Simulation summary

When SrTiO3 in the perovskite structure with 2 Nd and 2 Al substituting for Sr and Ti, respectively, per 8 f.u. (one quasi-random cell, stress-free, space group Cm, pseudocubic axes a ≤ b ≤ c, single domain at 0 K and fixed strain) is calculated with DFT (PBEsol) (remark: the same calculation in r2SCAN+rVV10 missed its lab check; functionals disagree on whether it's polar; seems to include a switch that may be irreversible; the cell is polar, so this may be a frozen ferroelectric's response; omits the quantum motion that keeps real SrTiO3 non-polar), the differential permittivity along a averaged over fields from −1 to +1 MV/cm is 140, the induced polarization along the a axis at 1 MV/cm for the stiffer field polarity is 7.84 μC cm⁻², the dielectric energy density under 1 MV/cm applied in the less polarizable sense along a is 3.44 J/cm³, the polarization change ΔP along a under 1 MV/cm applied in the dielectrically softer sense is 16.82 μC cm⁻² and the ESD at 1 MV/cm along a (softer bias polarity) is 3.66 J/cm³.
We ran LAK on r2SCAN geometries on an O atom (bonded to 4 In; 3.52 Å from the defect) at an O vacancy (charge 0; the missing O was bonded to 2 In and 1 Ga; nearest metals In at 1.6 Å, Ga at 1.7 Å, In at 2.6 Å, In at 3.3 Å and In at 3.6 Å) in indium gallium oxide (amorphous, 2 In per 1 Ga) (remark: such values missed their lab check; a learned potential made the glass) and found that its ¹⁷O C_Q is -2.56 MHz.
When a substitutional fluorine impurity (F_O) in amorphous In-Ga-Zn-O of composition In:Ga:Zn = 4:1:1 (in place of an O atom that had three In nearest neighbors at 2.07, 2.10 and 2.23 Å) is calculated with DFT (r2SCAN) (remark: a learned potential made the glass; not checked against measurements; one site in one model; includes a lasting rearrangement of the glass), the Fermi level, counted upwards from the conduction band minimum, at which the ion takes two electrons and parts into a neutral O vacancy and a distant ion (charge +1) is 1.01 eV.
We ran DFT (LDA) on a parallel bilayer of GaS in AbbA BccB stacking (at -4% biaxial strain, sites lettered from the bottom, anions in capitals) (remark: not checked against measurements) and found that its VB edge position relative to E_vac on the upper side is -6.377 eV and its CBM energy referenced to the top-surface vacuum level is -4.127 eV.
When a Ga atom (bonded to 4 O; 2.40 Å from the defect) at interstitial H (charge +1; as a hydroxyl; nearest metals Ga at 2.4 Å, Zn at 2.5 Å, Ga at 3.0 Å, Ga at 3.1 Å and Ga at 3.2 Å) in amorphous Ga-Zn oxide (Ga:Zn = 5:1) is calculated with HSE06 on r2SCAN geometries (remark: such values missed their lab check; a learned potential made the glass), the C_Q(⁷¹Ga) is 13.0 MHz.
When an ordered monolayer of the phosphonic acid C7H9O3P (R-PO(OH)2 → RPO3H* + H*, R = benzyl, H* on a surface anion) on pristine AlN(10-10) (molecules packed at 4.32 per nm², 2 to a cell) is calculated with r2SCAN+rVV10 on rev-vdW-DF2 geometries (remark: this kind of calculation missed its lab check; such changes were mostly too negative; protons moved, so the layer isn't quite the equation's product; the molecules pull a cation off the surface, and may etch it), the WF shift vs. uncoated substrate (flat-band vacuum-level step) is 0.31 eV.
We ran r2SCAN on HSE06 geometries on a silicon substitutional on boron in BN in F-43m (charge 0, spin 1/2, about C3v symmetry, nucleus: N with 4 B at 1.57 Å, 2.99 Å from the atom with the most spin, mean of 3 alike) (remark: this charge is never the stable one; the cell is far too small for this state; in a test radical the isotropic part was over 25% off the all-electron value) and found that its ¹⁴N isotropic hyperfine coupling constant is 17.2 MHz and its nitrogen-14 anisotropic hyperfine parameter (A∥ − a)/2 is 0.03 MHz.
When ZrCp(NMe2)3 adsorbed on GaN(0001), with NH2 on three in four of the top Ga atoms and NH3 on the rest (coverage 0.95 per nm², intact) is calculated with r2SCAN+rVV10 (remark: the slab has an unscreened polarization field), the net QTAIM charge of the adsorbate is -0.01 e and the vacuum level shift ΔE_vac due to adsorption is -0.12 eV.
We ran r2SCAN+rVV10//rev-vdW-DF2 on Al-terminated D0₂₃-ZrAl3(110) with adsorbed Al(CH3CH(CH2)CH3)2Br (remark: the same calculation in rev-vdW-DF2 missed its lab check; some starts fell apart, so it may be short-lived) and found that its E_ads (negative if bound) is -1.84 eV and its formation energy relative to Al(s), HBr(g), CH4(g) and H2(g) is 2.76 eV.
When the gas-phase ion-pair formation e⁻ + HfCl2(NMe2)2 → HfCl2(NMe2)⁻ + NMe2⁺ (rearranged) + e⁻ is calculated with B2GP-PLYP-D3(BJ)//ωB97X-D3(BJ) (remark: not checked against measurements), the thermochemical threshold E_th(0 K) is 9.14 eV.
When C on Ga's site with added H near the interface of Al2O3 on GaN(0001) (1.3 Å into the GaN from interface 1, the Ga face, (0001), of GaN against Al2O3) is calculated with HISS (remark: one site in one model; the passivant doesn't stay bonded at the defect; includes a wider rearrangement of the stack; the same calculation in HSE06 missed its lab check), the 0/-2 trap level above the GaN valence band edge is 3.82 eV.
When an antiparallel bilayer of boron phosphide in Ab Ac stacking (stacking order: bottom → top, anions: uppercase) is calculated with DFT (LDA) (remark: not checked against measurements), the energy relative to Ab Ba stacking is -16.22 meV per unit cell and the interlayer spacing d (between the facing atomic planes) is 3.786 Å.
When the product complex of the gas-phase ligand exchange W((CH3)3CN)2(N(CH3)2)2 + AlH3 → WH((CH3)3CN)2(N(CH3)2) + AlH2(N(CH3)2) (S = 0) is calculated with ωB97X-D3(BJ), the W–N distance (bond broken in the reaction) is 2.25 Å, the MBO of the W–N bond that breaks in the reaction is 0.51, the Al–H distance (bond broken in the reaction) is 4.07 Å, the MBO of the Al–H bond that breaks in the reaction is 0.00, the r_W–H (bond formed during the reaction) is 1.73 Å and the W–H Mayer BO (bond made in the reaction) is 0.94.
We ran HSE06-D3(BJ)//r2SCAN+rVV10 on the ligand transfer Cl* + Al(CH3)3 → CH3* + AlCl(CH3)2, which hands CH3 to a top Co atom (originally bonded to 5 Cl) on (10-14) CoCl2 surface (1.49 nm² supercell) (remark: r2SCAN+rVV10 missed its lab check on barriers; a higher saddle may lie on the way; a lower path may exist; its electronic state is in doubt) and found that its reverse activation energy from the adsorbed products is -0.09 eV.
We ran RPBE//r2SCAN+rVV10 on the reaction Cu* + TiF4(g) → [1 Ti in Cu's place, with 2 F adsorbed]* + CuF2(g) at a top Cu atom (originally bonded to 3 O) on bare CuO(111) (1.39 nm² cell) (remark: not checked against measurements; its electronic state is in doubt; r2SCAN+rVV10 distorts this crystal's cell) and found that its energy of reaction for the conversion is 2.30 eV.
When a complex of a gallium substitutional on magnesium and a lithium substitutional on magnesium in MgO in Fm-3m (charge +1, spin 1/2, about Cs symmetry, nucleus: Mg with 6 O at 2.00 to 2.22 Å, 2.22 Å from the atom with the most spin) is calculated with hybrid DFT (HSE06) (remark: HSE06, which gave the structure, may spread the hole too far), the ²⁵Mg nuclear quadrupole coupling constant is 4.91 MHz, the EFG asymmetry (V_xx − V_yy)/V_zz is 0.03, the Voronoi atomic spin population ρ is 0.003 electrons, the s-orbital spin population in the atom's PAW sphere is -0.003 electrons and the d-projected spin magnetization within the atom's PAW sphere is 0.002 electrons.
When a niobium substitutional on silicon in beta-Si3N4 in P63/m (charge -1, spin 1, about Cs symmetry, nucleus: Nb with 5 N at 1.96 to 2.60 Å, part of the defect and with the most spin) is calculated with DD-PBE0 on HSE06 geometries (remark: transition-metal guests' couplings missed their lab check; the orbital term is left out, and may be large), the anisotropic hyperfine constant b of ⁹³Nb (A∥ = a + 2b) is 34.0 MHz.
We ran RPBE//r2SCAN+rVV10 on the reaction O-H* + O-BF2* → (O)2BF* + HF (later ligand exchange; following O-H* + BF3 → O-BF2* + HF; the grafted B is bonded to one O and one OH of the surface) on a-SiO2 at a surface coverage of 4.1 OH/nm² (cell area 1.45 nm²) (remark: not checked against measurements; one patch of a glass that a learned potential made) and found that its reaction energy to the separated products is 0.24 eV, its reaction energy to the infinitely separated products, at the most favorable site found is 0.02 eV, its surface reaction energy before desorption of the gaseous product is 0.55 eV and its energy required to desorb the gaseous product is -0.31 eV.
When Si2Cl6 at Ni-terminated Ni2Si(100) (δ phase, b < a < c axis convention) precovered by 3.8 CO per nm² (supercell area of 1.05 nm²) is calculated with r2SCAN+rVV10//rev-vdW-DF2 (remark: the same calculation in rev-vdW-DF2 missed its lab check on clean surfaces), the E_ads (negative if bound) is -0.74 eV.
We ran DFT (r2SCAN) on decohesion at a (111) layer of interstitial boron atoms in Ir in Fm-3m (B coverage 3.91 atoms nm⁻² or 1 per 4 primitive 1×1 cells of the plane, no net cell charge, cut through a 2.22 Å interlayer gap, B embedded in the bulk before separation) and found that its partial charge on boron from Bader analysis is 0.38 e and its shortest B-Ir interatomic distance is 2.058 Å.
When a niobium substitutional on aluminum in Al7GaN8 in Cm (chemically ordered alloy, 4b position with a first shell of 4 N at a mean radius of 1.89 Å, growth most favourable to this defect, μ − μ_element = -1.36 eV for Nb and -1.97 eV for Al) is calculated with r2SCAN with HSE06 band edges (remark: the defect may not keep this charge in a larger cell; an unsure finite-size correction; not checked against measurements), the defect formation energy at the valence band maximum (q = -3) is 20.05 eV.
We ran hybrid DFT (HSE06) on a complex of a vanadium substitutional on silicon and a carbon vacancy in 4H-SiC (C(h) and Si(h) sites, M = 2 μB (q = +1) and 1 μB (q = 0)) (remark: the spin is unsure) and found that its (+/0) CTL above the VBM is 1.48 eV and its (+/0) CTL below the CBM is 1.66 eV.
When the reaction H2(g) + CH3* → H* + CH4(g) (exchange with a surface group; the molecule's H atom bonds to the surface group's C atom, and the rest of the molecule stays on the surface) at a surface In atom on otherwise clean InP(110) (a neighbouring P bears H, 1.47 nm² cell) is calculated with HSE06-D3(BJ)//r2SCAN+rVV10 (remark: not checked against measurements), the E_a from the adsorbed state is 1.31 eV, the apparent activation energy (TS relative to the separated reactants) is 1.18 eV, the reverse activation energy from the adsorbed products is 1.53 eV and the ΔE‡_overall, largest rise from any state to a subsequent one, desorption step included is 1.31 eV.
We ran r2SCAN + T-matrix and Boltzmann transport on a sulfur substitutional on germanium in zinc-blende GeSi (ordered model, charge q = 0) (remark: this method missed its lab check; rough, as its electronic state depends on the k-points; the real, disordered material conducts heat much less well; rough, as a distortion around the defect is nearly unstable; sensitive to a small gap between the defect's levels) and found that its κ_lat(300 K) at a defect concentration of 1×10¹⁷ cm⁻³ is 123 W/(m·K), its lattice thermal conductivity at 300 K for a defect concentration of 1 × 10¹⁸ cm⁻³ is 101 W/(m·K), its κ_L at 300 K with 1 × 10¹⁹ defects/cm³ is 60.9 W/(m·K) and its lattice thermal conductivity (LTC) with 1 × 10^20 defects/cm^3 at T = 300 K is 23.1 W/(m·K).